r²SCAN, with faces that a learned potential relaxed and DFT didn't predicts that Ba$_3$WN$_4$ (No. 61) (face: (1 0 2)) has a formation energy of a 5 nm particle, from slabs that a learned potential relaxed and DFT didn't of -0.997 eV per atom.
r²SCAN, with faces that a learned potential relaxed and DFT didn't gives Rb$_5$DyO$_4$ (No. 59) a formation energy of a 5 nm particle, from slabs that a learned potential relaxed and DFT didn't of -1.747 eV per atom.
r²SCAN+rVV10, with faces that a learned potential relaxed and DFT didn't predicts that Gd$_3$InN (No. 221) (face: (1 1 1)) has a formation energy of a 5 nm particle, from slabs that a learned potential relaxed and DFT didn't of -0.858 eV per atom.
r²SCAN+rVV10, with faces that a learned potential relaxed and DFT didn't gives Li$_2$HgSiSe$_4$ (No. 121) (face: (0 0 1)) a formation energy of a 5 nm particle, from slabs that a learned potential relaxed and DFT didn't of -0.732 eV per atom.